Simulation summary

DFT-r2SCAN run on monoclinic HfO2 (P21/c), In on Hf's site next to S on O's site, charge +1, on the O site with 3 Hf at 2.04 to 2.14 Å (remark: such values missed their lab check, which had only other elements) finished: initial-state Hf 4f BE shift vs. pristine bulk (one atom, 2.9 Å from defect center) = 0.37 eV, initial-state Hf 4f BE shift vs. pristine bulk (one atom, 3.0 Å from defect center) = 0.28 eV, initial-state Hf 4f BE shift vs. pristine bulk (one atom, 3.2 Å from defect center) = 0.31 eV, initial-state Hf 4f BE shift vs. pristine bulk (one atom, 5.4 Å from defect center) = 0.40 eV